Computed values

We ran PBE on germanium-site nitrogen (N_Ge) in Si4GeC3 [P-43m] (1/4 substitution) (remark: doubtful: it includes the strain energy of another functional's geometry) and found that its ΔE_sub is -4.61 eV. We ran SevenNet-l3i5 (machine-learned potential) on barium-site potassium (K_Ba) in Cs2BaHfS4 [P-3m1] (1/4 substitution) and found that its ΔE_sub is 2.94 eV. When strontium-site potassium (K_Sr) in cubic SrTiO3 (1/7 substitution) is calculated with PBE, the ΔE_sub is 4.26 eV. We ran PBE on tantalum-site tungsten (W_Ta) (site 4 of 4) in Ta3S2 [Aem2] (1/24 substitution) and found that its ΔE_sub is 1.22 eV.